Ga8 S1 Se5 Te2 (Pm, No. 6), neutral point defect S_{i}, 32-atom cell by HSE06@PBE -> calculated largest energy gap near the Fermi level 1.282 eV, calculated energy of the lowest unoccupied state relative to the highest occupied state 1.282 eV